Computed values

When NaSr2RuO6 [P21/c] is calculated with r2SCAN, the saturation magnetization is 0.088 T and the electron spin polarisation at εF is 100 %.
Experimentally, MgF2 (P42/mnm) has a cohesive energy of 4.91 eV per atom (heats of formation). Experimentally, MgF2 (sellaite, P42/mnm) has a density of 3.148 g/cm³. We ran r2SCAN on orthorhombic magnesium fluoride MgF2 [Imma, #74] and found that its E_above_hull is 161 meV atom⁻¹, its crystal binding energy relative to isolated atoms is 4.83 eV per atom and its ρ is 1.91 g/cm³.
We ran r2SCAN on tetragonal silver gold antimonide Ag2Au8Sb [P4/mmm, #123] and found that its atomic volume is 18.9 A^3/atom.
When C4H14I6N2Pb [P21/c] is calculated with r²SCAN+rVV10, the effective mass of electrons is 0.49 m₀.
We ran r2SCAN on orthorhombic intermetallic Sc2HfFe [Cmcm, #63] and found that its Sc-site Vzz is -1.04 ×10²¹ V/m², its asymmetry parameter of the electric field gradient at Sc is 0.35, its magnitude of CQ(Sc) is 5.55 MHz, its Sc NQR frequency ν_NQR (highest line) is 1.17 MHz, its Hf-site Vzz is -16.8 ×10²¹ V/m² and its asymmetry parameter of the electric field gradient at Hf is 0.66.
We ran r2SCAN on trigonal InK3C12O12F18 [P-3, #147] and found that its In-site Vzz is -2.60 ×10²¹ V/m², its asymmetry parameter of the electric field gradient at In is 0.00, its magnitude of CQ(In) is 48.6 MHz and its In NQR frequency ν_NQR (highest line) is 8.10 MHz.
We ran r²SCAN+SOC on K2Hg2Te2S [C2/m] and found that its spin-orbit splitting energy Δ0 of the valence band is 0.47 eV, its valence-band spin splitting is 0.00 meV, its linear spin-splitting coefficient for holes is 0.00 eV Å, its spin-orbit-induced spin splitting in the conduction band is 0.00 meV and its spin-splitting strength α in the conduction band is 0.00 eV Å.
When monoclinic copper scandium tin selenide CuScSnSe3 [P2_1/m, #11] is calculated with r2SCAN, the effective mass of electrons is 0.81 m₀.
Experiment gives NbI5 (phase not stated) a band gap of 1.0 eV. We ran HSE06 on triclinic niobium iodide NbI5 [P-1, #2] and found that its computed smallest valence-to-conduction band separation at the same k-point is 1.41 eV, its bandgap calculated with spin–orbit coupling (SOC) is 0.99 eV and its computed SOC-corrected minimum direct gap is 1.11 eV.
When Zr8NbBi2 [C2/m] is calculated with r2SCAN, the Nb-site Vzz is 14.0 ×10²¹ V/m², the asymmetry parameter of the electric field gradient at Nb is 0.21, the magnitude of CQ(Nb) is 108 MHz, the Nb NQR frequency ν_NQR (highest line) is 18.0 MHz, the Bi-site Vzz is 9.99 ×10²¹ V/m² and the asymmetry parameter of the electric field gradient at Bi is 0.50.
When tetragonal lanthanum iridium germanide LaIr2Ge2 [I4/mmm, #139] is calculated with r2SCAN, the density of states at the Fermi level is 0.31 per eV per atom.
When Zr3InN [R-3c] is calculated with r2SCAN (remark: elastically unstable), the C11 is 136 GPa, the C12 is 182 GPa, the C13 is 117 GPa, the C33 is 216 GPa, the C44 is 31.4 GPa and the C14 is 17.2 GPa.
When Pd7Bi2 [P42/mnm] is calculated with r2SCAN, the atomic volume is 17.0 A^3/atom.
We ran HSE06 on RbNaTcBr6 [P-31c] and found that its computed bandgap energy is 2.97 eV.
We ran r²SCAN+rVV10 on trigonal potassium actinium copper antimonide KAcCu2Sb2 [P-3m1, #164] and found that its atomic volume is 27.7 A^3/atom.
When monoclinic AuSbPo [C2/c, #15] is calculated with r²SCAN+rVV10, the Po 6p electron count per atom (filled states) is 4.2 and the occupied Po 6p band center relative to the Fermi level is -2.93 eV.
When rhombohedral nickel gallium telluride Ni3Ga2Te2 [R-3m, #166] is calculated with r2SCAN, the Ni 3d projected DOS at the Fermi level (states/eV per Ni atom) is 0.50, the Ga 4s projected DOS at the Fermi level (states/eV per Ga atom) is 0.23, the Ga 4p projected DOS at the Fermi level (states/eV per Ga atom) is 0.20, the Te 5s projected DOS at the Fermi level (states/eV per Te atom) is 0.014 and the Te 5p projected DOS at the Fermi level (states/eV per Te atom) is 0.36.
When orthorhombic intermetallic NbMoPt6 [Pmm2, #25] is calculated with r2SCAN, the mean net atomic charge of Nb from Bader analysis is 1.73 e, the mean net atomic charge of Mo from Bader analysis is 1.28 e and the mean net atomic charge of Pt from Bader analysis is -0.50 e.
When rhombohedral intermetallic Ca2RhAl3 [R-3m, #166] is calculated with r2SCAN, the worst-axis ρ0λ is 15.9 ×10⁻¹⁶ Ω m².
When RaMnF4 [Cmc21] is calculated with r²SCAN+U, the antiferromagnetic transition temperature is 24 K, the MFA critical temperature Tc is 58 K, the Curie–Weiss θ is -60 K, the bandwidth of spin-wave excitations is 6.0 meV and the maximum magnon velocity v_max is 3.0 km/s.
We ran r2SCAN on orthorhombic TiTb2O5 and found that its C11 is 212 GPa, its C12 is 95.6 GPa, its C13 is 105 GPa, its C22 is 257 GPa, its C23 is 123 GPa and its C33 is 243 GPa.
When rhombohedral lithium strontium magnesium chloride Li2SrMgCl6 [R3, #146] is calculated with r2SCAN, the E_above_hull is 49 meV atom⁻¹, the crystal binding energy relative to isolated atoms is 3.73 eV per atom and the ρ is 2.47 g/cm³.
We ran r²SCAN+rVV10 shifted to the HSE06 gap on monoclinic sodium beryllium indium fluoride NaBeInF4 [P2_1/m, #11] and found that its refractive index n (λ → ∞) is 1.70, its ε∞ is 2.88, its n at 589 nm is 1.76, its birefringence Δn at long wavelengths is 0.165, its birefringence at a wavelength of 589 nm is 0.225 and its reciprocal dispersive power is 14.
When monoclinic intermetallic La3Co4Sn4 [C2/m, #12] is calculated with r2SCAN, the La 5d projected DOS at the Fermi level (states/eV per La atom) is 0.56, the La 4f projected DOS at the Fermi level (states/eV per La atom) is 0.077, the Co 3d projected DOS at the Fermi level (states/eV per Co atom) is 0.55, the Sn 5s projected DOS at the Fermi level (states/eV per Sn atom) is 0.014 and the Sn 5p projected DOS at the Fermi level (states/eV per Sn atom) is 0.24.
We ran r²SCAN+rVV10 on Yb(H2PO2)3 [C2/m] and found that its Yb 5d electron count per atom (filled states) is 1.2, its mean energy of the filled ytterbium 5d states measured from the valence band edge is -3.78 eV, its Yb 4f electron count per atom (filled states) is 13, its mean energy of the filled ytterbium 4f states measured from the valence band edge is -1.20 eV, its H 1s electron count per atom (filled states) is 1.0 and its mean energy of the filled hydrogen 1s states measured from the valence band edge is -4.39 eV.
When trigonal potassium calcium chromium bromide KCaCrBr6 [P-31c, #163] is calculated with r²SCAN+U+rVV10, the opposite-spin valence band edge below the VBM is 0.07 eV and the E_CBM(opposite spin) − E_CBM is 1.54 eV.
We ran r²SCAN+rVV10 on monoclinic potassium bismuth plutonium selenide K3Bi2PuSe6 [C2/m, #12] and found that its electron m* at 3° relative to the a axis is 10 m₀ and its me* along b is 27 m₀.
When Ni9Ga2S2 [I-4m2] is calculated with r2SCAN, the Ga-site Vzz is -0.51 ×10²¹ V/m², the asymmetry parameter of the electric field gradient at Ga is 0.25, the magnitude of CQ(Ga) is 2.10 MHz, the Ga NQR frequency ν_NQR (highest line) is 1.06 MHz, the S-site Vzz is -2.02 ×10²¹ V/m² and the asymmetry parameter of the electric field gradient at S is 0.86.
We ran r²SCAN+SOC on rhombohedral vanadium manganese silicide VMn5Si2 [R-3m, #166] and found that its local orbital moment on V for spin quantisation along the c axis is -0.006 μ_B and its mL(V) with spins along the a direction is -0.007 μ_B.
We ran r2SCAN on orthorhombic intermetallic Sc6Co5Cu [Immm, #71] and found that its bulk modulus is 96 GPa.
We ran r2SCAN on tetragonal intermetallic Zr3Al5 [I4/mmm, #139] and found that its shortest Zr–Al bond length is 2.89 Å.
We ran r²SCAN shifted to the HSE06 gap on AgNbO3 [Pbcm] and found that its na(589 nm) is 2.48, its RI at 589 nm (along b) is 2.40 and its refractive index for 589 nm light polarised parallel to the c-axis is 2.50.